Computed values

Formula; Space group; Case; Theory; Result
orthorhombic PtCu2P2; No. 36; -; r2SCAN+rVV10; ΔEf -0.39 eV atom⁻¹
orthorhombic Y2Mn2O5; No. 58; -; r2SCAN+U; net magnetization 0.00 μB/atom
monoclinic Lu2MnVO6; No. 14; -; r2SCAN+U; "largest atom-resolved magnetic moment 4.04 Bohr magnetons; saturation magnetic polarisation Js 0.63 T; lowest energy among non-FM spin configurations, referenced to FM 6 meV per magnetic atom"
tetragonal BeSnN2; No. 122; -; r2SCAN+rVV10; cell volume per atom 10.9 A^3/atom
Fe2MnAl; P4/mmm; -; r²SCAN; "density ρ 6.37 g cm⁻³; formation energy ΔEcp relative to the most competing phases 37 meV per atom; cohesion energy 4.19 eV atom⁻¹; DOS at EF 0.59 per eV per atom"
cubic Pb2Ni2O7; No. 227; -; r²SCAN; "modulus of rigidity 50 GPa; E-modulus 137 GPa"
CoSnF7; P21/c; -; HSE06+D3; "largest atom-resolved magnetic moment 3.01 Bohr magnetons; saturation magnetic polarisation Js 0.00 T; lowest energy among non-FM spin configurations, referenced to FM -3 meV per magnetic atom"
tetragonal Al2GeS; No. 122; (211) slab; r2SCAN+rVV10; surface energy σ 0.96 J/m2